Simulation summary

Crystal; Space group; Functional; Result
Bi4Ti; Ibam, orthorhombic; r2SCAN+rVV10; "imaginary part of the dielectric constant due to interband transitions at 0.5 eV 86; imaginary part of the dielectric constant due to interband transitions at 0.75 eV 66; imaginary part of the dielectric constant due to interband transitions at 1 eV 43; imaginary part of the dielectric constant due to interband transitions at 1.25 eV 36; imaginary part of the dielectric constant due to interband transitions at 1.5 eV 35; imaginary part of the dielectric constant due to interband transitions at 2 eV 28"
CrB-type SrSi; Cmcm; r2SCAN meta-GGA; "imaginary part of the dielectric constant due to interband transitions at 3 eV 12; imaginary part of the dielectric constant due to interband transitions at 5 eV 6.3"
RhPtAuIn; F-43m; r2SCAN meta-GGA; "imaginary part of the dielectric constant due to interband transitions at 3 eV 12; imaginary part of the dielectric constant due to interband transitions at 5 eV 7.2"
Nb3V8W; P3m1; r2SCAN meta-GGA; "imaginary part of the dielectric constant due to interband transitions at 3 eV 20; imaginary part of the dielectric constant due to interband transitions at 5 eV 14"
Al4Au3La2Mg; P-4m2, tetragonal; r2SCAN meta-GGA; "imaginary part of the dielectric constant due to interband transitions at 3 eV 10; imaginary part of the dielectric constant due to interband transitions at 5 eV 8.6"
BaGePt2Sb; P21/m, monoclinic; r2SCAN meta-GGA; "imaginary part of the dielectric constant due to interband transitions at 0.5 eV 49; imaginary part of the dielectric constant due to interband transitions at 0.75 eV 39; imaginary part of the dielectric constant due to interband transitions at 1 eV 32; imaginary part of the dielectric constant due to interband transitions at 1.25 eV 21; imaginary part of the dielectric constant due to interband transitions at 1.5 eV 20; imaginary part of the dielectric constant due to interband transitions at 2 eV 11"
Y6BiAs2P3; C2/m; r2SCAN meta-GGA; "imaginary part of the dielectric constant due to interband transitions at 0.5 eV 4.9; imaginary part of the dielectric constant due to interband transitions at 0.75 eV 2.7; imaginary part of the dielectric constant due to interband transitions at 1 eV 7.2; imaginary part of the dielectric constant due to interband transitions at 1.25 eV 11; imaginary part of the dielectric constant due to interband transitions at 1.5 eV 12; imaginary part of the dielectric constant due to interband transitions at 2 eV 9.7"
Mg8PdZn2; C2/m; r2SCAN meta-GGA; "imaginary part of the dielectric constant due to interband transitions at 3 eV 5.9; imaginary part of the dielectric constant due to interband transitions at 5 eV 1.8"
Ce3Tl; Pm-3m, cubic; r2SCAN meta-GGA; "imaginary part of the dielectric constant due to interband transitions at 3 eV 12; imaginary part of the dielectric constant due to interband transitions at 5 eV 7.2"
In4PdSc5; P4/mmm, tetragonal; r2SCAN meta-GGA; "imaginary part of the dielectric constant due to interband transitions at 3 eV 12; imaginary part of the dielectric constant due to interband transitions at 5 eV 11"
Np2Se5; P42/nmc, tetragonal; r2SCAN meta-GGA; "imaginary part of the dielectric constant due to interband transitions at 0.5 eV 25; imaginary part of the dielectric constant due to interband transitions at 0.75 eV 14; imaginary part of the dielectric constant due to interband transitions at 1 eV 14; imaginary part of the dielectric constant due to interband transitions at 1.25 eV 12; imaginary part of the dielectric constant due to interband transitions at 1.5 eV 7.9; imaginary part of the dielectric constant due to interband transitions at 2 eV 3.7"
Ca2In3Mg6; P-62m, hexagonal; r2SCAN meta-GGA; "imaginary part of the dielectric constant due to interband transitions at 3 eV 9.7; imaginary part of the dielectric constant due to interband transitions at 5 eV 2.5"
BaIr2B2; Fddd; r2SCAN meta-GGA; "imaginary part of the dielectric constant due to interband transitions at 0.5 eV 27; imaginary part of the dielectric constant due to interband transitions at 0.75 eV 19; imaginary part of the dielectric constant due to interband transitions at 1 eV 20; imaginary part of the dielectric constant due to interband transitions at 1.25 eV 17; imaginary part of the dielectric constant due to interband transitions at 1.5 eV 12; imaginary part of the dielectric constant due to interband transitions at 2 eV 11"
AlLa2Ni2Zn3; Cm, monoclinic; r2SCAN meta-GGA; "imaginary part of the dielectric constant due to interband transitions at 3 eV 14; imaginary part of the dielectric constant due to interband transitions at 5 eV 6.3"
Ba2BiInPd6; C2/m, monoclinic; r2SCAN meta-GGA; "imaginary part of the dielectric constant due to interband transitions at 3 eV 8.7; imaginary part of the dielectric constant due to interband transitions at 5 eV 4.3"
LaNiGe; I41md; r2SCAN meta-GGA; "imaginary part of the dielectric constant due to interband transitions at 0.5 eV 69; imaginary part of the dielectric constant due to interband transitions at 0.75 eV 43; imaginary part of the dielectric constant due to interband transitions at 1 eV 43; imaginary part of the dielectric constant due to interband transitions at 1.25 eV 24; imaginary part of the dielectric constant due to interband transitions at 1.5 eV 18; imaginary part of the dielectric constant due to interband transitions at 2 eV 14"
Ge3Ir4La2Li; P-4m2, tetragonal; r2SCAN meta-GGA; "imaginary part of the dielectric constant due to interband transitions at 3 eV 15; imaginary part of the dielectric constant due to interband transitions at 5 eV 8.6"
BCa2GePd6; R-3m, rhombohedral; r2SCAN meta-GGA; "imaginary part of the dielectric constant due to interband transitions at 3 eV 8.2; imaginary part of the dielectric constant due to interband transitions at 5 eV 4.8"
AuTa8; I4/mmm, tetragonal; r2SCAN meta-GGA; "imaginary part of the dielectric constant due to interband transitions at 3 eV 14; imaginary part of the dielectric constant due to interband transitions at 5 eV 14"
AuPd2Rh; R-3m, rhombohedral; r2SCAN meta-GGA; "imaginary part of the dielectric constant due to interband transitions at 3 eV 12; imaginary part of the dielectric constant due to interband transitions at 5 eV 4.7"
Sc2Pd2Ge3; Cmcm; r2SCAN meta-GGA; "imaginary part of the dielectric constant due to interband transitions at 3 eV 15; imaginary part of the dielectric constant due to interband transitions at 5 eV 8.3"
VWB2; Pmc21; r2SCAN meta-GGA; "imaginary part of the dielectric constant due to interband transitions at 0.5 eV 85; imaginary part of the dielectric constant due to interband transitions at 0.75 eV 49; imaginary part of the dielectric constant due to interband transitions at 1 eV 32; imaginary part of the dielectric constant due to interband transitions at 1.25 eV 28; imaginary part of the dielectric constant due to interband transitions at 1.5 eV 19; imaginary part of the dielectric constant due to interband transitions at 2 eV 21"
C4Nb3Zr; Cmmm, orthorhombic; r2SCAN meta-GGA; "imaginary part of the dielectric constant due to interband transitions at 0.5 eV 54; imaginary part of the dielectric constant due to interband transitions at 0.75 eV 20; imaginary part of the dielectric constant due to interband transitions at 1 eV 12; imaginary part of the dielectric constant due to interband transitions at 1.25 eV 11; imaginary part of the dielectric constant due to interband transitions at 1.5 eV 10; imaginary part of the dielectric constant due to interband transitions at 2 eV 9.0"
Sn4Zr5; P63/mcm, hexagonal; r2SCAN meta-GGA; "imaginary part of the dielectric constant due to interband transitions at 0.5 eV 34; imaginary part of the dielectric constant due to interband transitions at 0.75 eV 34; imaginary part of the dielectric constant due to interband transitions at 1 eV 26; imaginary part of the dielectric constant due to interband transitions at 1.25 eV 23; imaginary part of the dielectric constant due to interband transitions at 1.5 eV 22; imaginary part of the dielectric constant due to interband transitions at 2 eV 20"
Ca5GeSi2; I4/mcm; r2SCAN meta-GGA; "imaginary part of the dielectric constant due to interband transitions at 3 eV 13; imaginary part of the dielectric constant due to interband transitions at 5 eV 5.3"
In3IrMg3Pt2; P-62m, hexagonal; r2SCAN meta-GGA; "imaginary part of the dielectric constant due to interband transitions at 3 eV 8.5; imaginary part of the dielectric constant due to interband transitions at 5 eV 6.6"
Ag4Zn; C2/m, monoclinic; r2SCAN meta-GGA; "imaginary part of the dielectric constant due to interband transitions at 3 eV 3.2; imaginary part of the dielectric constant due to interband transitions at 5 eV 3.6"
TiVWMo3; P21/m; r2SCAN meta-GGA; "imaginary part of the dielectric constant due to interband transitions at 0.5 eV 109; imaginary part of the dielectric constant due to interband transitions at 0.75 eV 67; imaginary part of the dielectric constant due to interband transitions at 1 eV 50; imaginary part of the dielectric constant due to interband transitions at 1.25 eV 40; imaginary part of the dielectric constant due to interband transitions at 1.5 eV 34; imaginary part of the dielectric constant due to interband transitions at 2 eV 27"
MgPt2Zn6; C2/m, monoclinic; r2SCAN meta-GGA; "imaginary part of the dielectric constant due to interband transitions at 3 eV 12; imaginary part of the dielectric constant due to interband transitions at 5 eV 6.8"
MoPt2-type VPt2; Immm; r2SCAN meta-GGA; "imaginary part of the dielectric constant due to interband transitions at 0.5 eV 61; imaginary part of the dielectric constant due to interband transitions at 0.75 eV 37; imaginary part of the dielectric constant due to interband transitions at 1 eV 35; imaginary part of the dielectric constant due to interband transitions at 1.25 eV 38; imaginary part of the dielectric constant due to interband transitions at 1.5 eV 43; imaginary part of the dielectric constant due to interband transitions at 2 eV 40"
Au2Mg8Ni; C2/m, monoclinic; r2SCAN meta-GGA; "imaginary part of the dielectric constant due to interband transitions at 0.5 eV 92; imaginary part of the dielectric constant due to interband transitions at 0.75 eV 44; imaginary part of the dielectric constant due to interband transitions at 1 eV 32; imaginary part of the dielectric constant due to interband transitions at 1.25 eV 20; imaginary part of the dielectric constant due to interband transitions at 1.5 eV 23; imaginary part of the dielectric constant due to interband transitions at 2 eV 21"
Au5Ca2Si2; P4/mmm, tetragonal; r2SCAN meta-GGA; "imaginary part of the dielectric constant due to interband transitions at 3 eV 10; imaginary part of the dielectric constant due to interband transitions at 5 eV 5.1"